DFT results

a free-standing (100) film of 6 cation layers cut from polar orthorhombic (Pca21) Hf0.5Zr0.5O2 (polar axis c, Hf and Zr in alternate planes, 1×2 cell, bare, doped with 1 Ge for Hf per 51 Å² cell, dopants in the second cation layer at the face with the lower vacuum level before doping) was studied in r2SCAN+rVV10 (remark: not checked against measurements), where its reaction energy for Ge doping that consumes rutile GeO2 and yields monoclinic HfO2 equals -0.067 eV per Ge and its vacuum-level shift on doping at the face where the level was initially higher minus that at the face where it was initially lower equals -0.06 eV.